{"formula": "Sr₂Bi₂O₂S₃(010)", "sg": "C2/m", "case": "5.9 Å slab", "xc": "HSE06", "γ_surf [J/m^2]": 0.86}
{"formula": "Rh2CoAl", "sg": "P3m1", "case": "(11-20) surface, 6.7 Å film", "xc": "PBEsol", "γ_surf [J/m^2]": 2.43}
{"formula": "Hf₈Sn intermetallic", "sg": "I4/mmm", "case": "(101) surface, 7.8 Å slab", "xc": "PBEsol", "γ_surf [J/m^2]": 2.08}
{"formula": "β-uranium disilicide(112̄0)", "case": "8.0 Å slab", "xc": "r2SCAN", "remark": "doubtful: it includes the strain energy of another functional's geometry", "γ_surf [J/m^2]": 1.07}
{"formula": "YCo4Sn2Ge4", "sg": "I-42m", "case": "(001) surface, 4.2 Å film", "xc": "r2SCAN", "γ_surf [J/m^2]": 1.50}
{"formula": "MgHN(110)", "sg": "Ama2", "case": "7.0 Å slab", "xc": "mBEEF", "γ_surf [J/m^2]": 1.01}
{"formula": "Ti₂NbPt₃ intermetallic", "sg": "Imma", "case": "(001) surface, 5.9 Å slab", "xc": "r2SCAN", "γ_surf [J/m^2]": 2.39}
{"formula": "LaAu₂Zn₂ intermetallic", "sg": "I4/mmm", "case": "(100) surface, 8.2 Å slab", "xc": "WC", "remark": "doubtful: it includes the strain energy of another functional's geometry", "γ_surf [J/m^2]": 1.44}
{"formula": "TmPtSb", "sg": "F-43m", "case": "(110) surface, 4.6 Å film", "xc": "PBEsol", "γ_surf [J/m^2]": 1.03}
{"formula": "Hg₃STe₂(100)", "sg": "Cmc2₁", "case": "13.4 Å slab", "xc": "r2SCAN", "γ_surf [J/m^2]": 0.12}
{"formula": "TiTaGe", "sg": "I4/mmm", "case": "(001) surface, 21.2 Å film", "xc": "PET-OMat-S (machine-learned potential)", "γ_surf [J/m^2]": 1.20}
{"formula": "tantalum vanadium germanide TaVGe", "sg": "Pnma", "case": "(010) surface, 6.8 Å slab", "xc": "HSE06", "remark": "doubtful: it includes the strain energy of another functional's geometry", "γ_surf [J/m^2]": 2.79}
{"formula": "W₆Ag intermetallic", "sg": "R3̄", "case": "(101̄1) surface, 7.8 Å slab", "xc": "EAM (force field)", "γ_surf [J/m^2]": 2.66}
{"formula": "UOSe", "sg": "P4/nmm", "case": "(100) surface, 7.6 Å film", "xc": "PBEsol+SOC", "γ_surf [J/m^2]": 1.02}
{"formula": "indium gallium aluminum nitride InGa₃Al₂N₆", "sg": "C2", "case": "(100) surface, 14.4 Å slab", "xc": "PBEsol", "γ_surf [J/m^2]": 2.07}
{"formula": "Cu2CdGeSe4", "sg": "Pmn21", "case": "(110) surface, 10.4 Å film", "xc": "PBEsol", "γ_surf [J/m^2]": 0.26}
{"formula": "hafnium niobium iridium oxide HfNb₂IrO₈", "sg": "Cmmm", "case": "(010) surface, 10.2 Å slab", "xc": "r2SCAN", "γ_surf [J/m^2]": 0.82}
{"formula": "Sr2Ga3", "sg": "Fdd2", "case": "(100) surface, 15.6 Å film", "xc": "PET-OMat-S (machine-learned potential)", "γ_surf [J/m^2]": 0.53}
{"formula": "lithium chromium selenide LiCrSe₂", "sg": "P3̄m1", "case": "(101̄0) surface, 9.5 Å slab", "xc": "r²SCAN+rVV10", "γ_surf [J/m^2]": 0.89}
{"formula": "scandium rhodium copper silicide ScRhCuSi₂", "sg": "I4̄m2", "case": "(100) surface, 7.7 Å slab", "xc": "r2SCAN", "γ_surf [J/m^2]": 1.82}
{"formula": "AlB2-type zirconium boride(101̄1)", "case": "12.9 Å slab", "xc": "WC", "remark": "doubtful: it includes the strain energy of another functional's geometry", "γ_surf [J/m^2]": 3.12}
{"formula": "niobium vanadium boride NbVB", "sg": "I4/mmm", "case": "(100) surface, 4.9 Å slab", "xc": "r²SCAN+D3(BJ)", "γ_surf [J/m^2]": 3.86}
{"formula": "FeCo5Ga6", "sg": "Immm", "case": "(001) surface, 6.0 Å film", "xc": "HISS", "remark": "doubtful: it includes the strain energy of another functional's geometry", "γ_surf [J/m^2]": -0.17}
{"formula": "yttrium zirconium germanide YZrGe", "sg": "P4/nmm", "case": "(100) surface, 12.4 Å slab", "xc": "PET-MAD-S 1.6 (machine-learned potential)", "γ_surf [J/m^2]": 1.59}
{"formula": "CdZn4S2Se3", "sg": "R3m", "case": "(11-20) surface, 7.9 Å film", "xc": "r²SCAN+SOC", "remark": "doubtful: it includes the strain energy of another functional's geometry", "γ_surf [J/m^2]": 0.42}
{"formula": "NpPd₃ intermetallic", "sg": "P6₃/mmc", "case": "(0001) surface, 21.3 Å slab", "xc": "PBEsol", "γ_surf [J/m^2]": 1.52}
{"formula": "Cd₂STe(010)", "sg": "Pmc2₁", "case": "7.5 Å slab", "xc": "LDA", "remark": "doubtful: it includes the strain energy of another functional's geometry", "γ_surf [J/m^2]": 0.41}
{"formula": "Sc₂Pd₂Sn intermetallic", "sg": "P4/mbm", "case": "(100) surface, 15.0 Å slab", "xc": "MS1", "remark": "doubtful: it includes the strain energy of another functional's geometry", "γ_surf [J/m^2]": 1.48}
{"formula": "Au6Ag2Zn3", "sg": "C2/m", "case": "(100) surface, 9.2 Å film", "xc": "rVV10+SOC", "γ_surf [J/m^2]": 1.15}
{"formula": "ZrBi intermetallic", "sg": "P4/nmm", "case": "(001) surface, 12.5 Å slab", "xc": "r2SCAN", "γ_surf [J/m^2]": 0.18}
{"formula": "SrSbS2I", "sg": "P21/m", "case": "(010) surface, 15.7 Å film", "xc": "SevenNet-0 (machine-learned potential)", "γ_surf [J/m^2]": 0.12}
{"formula": "NiCu₂ intermetallic", "sg": "P3̄m1", "case": "(0001) surface, 6.1 Å slab", "xc": "PBEsol", "γ_surf [J/m^2]": 1.75}